Calculated properties

zincblende GaN by Boltzmann equation in r2SCAN+rVV10 → anisotropy factor κ_lat(max)/κ_lat(min) at T = 300 K from the BTE with the r2SCAN meta-GGA 1.00, lowest principal lattice thermal conductivity at 300 K from the phonon Boltzmann equation with r2SCAN force constants 234.01 W m-1 K-1, mode-averaged phonon linewidth normalized by frequency at 300 K in r2SCAN with van der Waals corrections 0.1 %, average κ_L at 300 K (BTE, r2SCAN) 234.01 W m-1 K-1; vs experiment: GaN (phase not stated): thermal conductivity 2.1 W/(cm K), or 210 W/(m K) (298 K, high-quality single crystal)
Co12Mn5Y2 (R-3m) by r2SCAN+DMFT at 600 K with a fixed double counting → DMFT luminous transmittance of a 10 nm thick metallic film 20 %, paramagnetic gap from the DMFT optics calculation 0.0 eV, conductivity spectral weight from 0 to 0.5 eV in DMFT, normalised to its band-theory value 85 %, α(5000 nm) from DMFT 32.4 per μm, reflectivity at 5000 nm (DMFT) 86 %, α_sol (flat surface, DMFT) 32.4 %
CdMg4S5 (I-4m2) by Boltzmann equation in r2SCAN → anisotropy factor κ_lat(max)/κ_lat(min) at T = 300 K from the BTE with the r2SCAN meta-GGA 2.53, lowest principal lattice thermal conductivity at 300 K from the phonon Boltzmann equation with r2SCAN force constants 5.95 W m-1 K-1, mean phonon Γ/ω (r2SCAN, 300 K) 0.9 %, average κ_L at 300 K (BTE, r2SCAN) 12.03 W m-1 K-1
Hf2Si (I4/mcm), (211) surface by r2SCAN+rVV10 → WF 4.24 eV
LiNi4O5 (I4/m) by r2SCAN+U → bulk modulus 186 GPa
InGeSe3 (P-31m) by AMSET without the carriers' screening of phonons (r2SCAN's bands fitted to HSE06's, with spin-orbit coupling) → μ_e (AMSET, 600 K) 136 cm² V⁻¹ s⁻¹, AMSET power factor at 600 K and optimal electron doping 4.8 μW/(cm K²), n-type Seebeck coefficient S (10¹⁹ cm⁻³, 600 K, AMSET) -162 μV K⁻¹, peak n-type ZT at 600 K with an assumed lattice thermal conductivity 0.23, second-best-axis μ_n at 600 K computed with AMSET 155 cm² V⁻¹ s⁻¹, electron POP scattering rate at 600 K (undoped crystal) 80.9 per ps
Li9NS3 (Pm-3m) by HSE06+D3 → average volume per atom 11.6 Å³/atom
Zr2Si (I4/mcm), (211) surface by r2SCAN+rVV10 → WF 4.08 eV
Mn4BaCl12 (Im-3) by r2SCAN+U+rVV10 → formation energy per atom -1.65 eV per atom
BiNiO5As (P-1), (001) surface by r2SCAN → surface energy γ 0.70 J m⁻²
Zr2N (P42/mnm) by r2SCAN, with independent particles → imaginary refractive index k of the film at 365 nm 2.26, 365 nm refractive index (RI) of the film 2.38
ZrLa3Sb5 (P63/mcm) by r2SCAN+rVV10 → average volume per atom 28.5 Å³/atom
Mg5SeS4 (I4/mmm) by Kwant, on bands from HSE06 with spin-orbit coupling (remark: or less, for an indirect gap, without phonons) → peak forward tunneling current density -6 log₁₀ of A/cm², tunneling current density at 0.3 V reverse bias -6 log₁₀ of A/cm²
Mo2YSbO9 (C2/c) by r2SCAN+rVV10, without spin-orbit coupling, over all directions → conduction-band effective mass 2.60 m_0
Ca2GeO4 (P21/c) by r2SCAN → maximum directional lattice thermal conductivity at 300 K from the Boltzmann transport equation with r2SCAN 2.51 W m-1 K-1
CuAl2-type Sn2Fe by r2SCAN → ρ_0λ 37.5 10⁻¹⁶ Ω m², ρ × λ (best axis) 35.7 10⁻¹⁶ Ω m², worst-axis ρλ product 41.5 10⁻¹⁶ Ω m², transport spin polarisation P_t (negative for minority spin) 0.00 %
ErCs3S3 (C2/m) by r2SCAN+rVV10 → average volume per atom 39.2 Å³/atom
Sr6ScGaB6O18 (R-3), temperature: 300 by Boltzmann equation in the hybrid HSE06 → mean phonon thermal conductivity at 300 K from Boltzmann transport with the HSE06 hybrid functional 2.13 W m-1 K-1, smallest principal value of the HSE06 BTE lattice thermal conductivity tensor at 300 K 1.92 W m-1 K-1, max/min LTC anisotropy at 300 K (DFT-HSE06 + BTE) 1.32, HSE06 mean relative line width of the phonon modes at 300 K from the Peierls-Boltzmann equation 2.53 %, off-diagonal share of the lattice thermal conductivity at 300 K in an HSE06 BTE calculation 20.41 %
Cd2TeSe (P-4m2) by r2SCAN+rVV10, averaged at 300 K → average effective mass of holes 0.60 m_0
Ta7Au3O19 (P63/m), shells: Au 5d O 2p by PBEsol-1/2 on Au 5d and O 2p → PBEsol-1/2 direct–fundamental gap difference with corrected Au-5d and O-2p states 0.00 eV
V5Rb3O14 (P31m) by at 0 K, r2SCAN+rVV10 → largest clamped electro-optic coefficient 15.52 pm/V, constant-strain EO figure of merit n³r in the most favorable direction 118.9 pm/V, maximum clamped n³r/ε (ε along the applied field) 8.54 pm/V
Fe2Si (P-3m1) by r2SCAN+rVV10, with independent particles → imaginary refractive index k of the film at 365 nm 2.67, 365 nm refractive index (RI) of the film 2.34
Ba2Fe2As4O11 (I4/mcm) by r2SCAN+U → modulus of rigidity (G) 35 GPa, Young modulus 88 GPa
PdCuSbS3 (P212121) by r2SCAN+rVV10 → maximum directional lattice thermal conductivity at 300 K from the Boltzmann transport equation with r2SCAN 4.12 W m-1 K-1